1. GaAlO3 [R3m], sheet, 2 layers: r2SCAN+D3(BJ) (remark: doubtful) work function Φ 8.84 eV
2. ordered Hg0.5Zn0.5S [No. 160], (11-20) face, film thickness 4.0 Å: DFT-PBE E_surf 0.17 J m⁻²
3. Ge2 Si1 [No. 139], 2D slab, 4-layer-thick film: rev-vdW-DF2 energy of cleavage 0.76 J m⁻²
4. ordered Ge0.75Si0.25O2 [No. 5], substitutional antimony impurity at the germanium site (SbGe) (site 2 of 2), 1 out of 6: mBJ (remark: doubtful) calculated width of the largest electronic gap close to EF 2.243 eV
5. wurtzite cadmium telluride, (11-20) face, film thickness 6.9 Å: PBE+D3(BJ) ionization potential (IP) 5.45 eV [experiment: CdTe (F-43m): ionisation energy 5.8 eV]
6. ordered GaP0.4As0.6 [No. 160], (11-20) face, film thickness 3.9 Å: DFT-PBEsol ionization potential (IP) 5.36 eV
7. C1 Ge1 Si2 [No. 31], (100) face, film thickness 12.4 Å: DFT-r2SCAN electron affinity 4.83 eV
8. Ag5 I1 O6 [No. 167]: MACE-MPA-0 (machine-learned potential) formation energy from the elements -0.32 eV atom⁻¹
9. SnO [Pmn21], sheet, 2 layers: PBE+D3(BJ) mean nearest-neighbour distance 2.152 Å, thickness excluding van der Waals radii 8.465 Å, average layer spacing d_avg 5.775 Å
10. N3 Ti2 Zr1 [No. 139], (110) face, film thickness 4.4 Å: DFT-PBEsol mean nearest-neighbour distance 2.089 Å, slab thickness d between the centres of the outermost atoms 2.217 Å, minimum interatomic distance 2.052 Å
11. ordered Hg0.5Cd0.5Se, (11-20)-oriented slab, approximately 9 Å thick, with Te on the outermost Se sites: HSE03 calculated min. direct gap 1.719 eV
12. alpha-lanthanum dicarbide: DFT-r2SCAN electronic density of states near the Fermi level (within about 0.4 eV) 0.306 states/eV per atom
13. D019 Mg3Sn, (0001) face, film thickness 7.7 Å: DFT-PBEsol E_surf 0.57 J m⁻²
14. As1 In3 Sb2 [No. 156], (11-20) face, film thickness 9.0 Å: DFT-PBEsol mean nearest-neighbour distance 2.720 Å, slab thickness d between the centres of the outermost atoms 7.632 Å, minimum interatomic distance 2.617 Å
15. B3 Ga1 P2 Sb2 [No. 35]: MS2 formation energy from the elements 0.16 eV atom⁻¹
16. α-cristobalite-like CO2 [P41212]: TASK calculated width of the largest electronic gap close to EF 8.346 eV, calculated energy of the lowest unoccupied state relative to the highest occupied state 8.346 eV